DFT results

| Formula | Symmetry | Theory | Remark | Magnetic moment [μB/atom] |
|---|---|---|---|---|
| SrLaFeSnO6 | Pc | MS0 | not the ground state | 0.50 |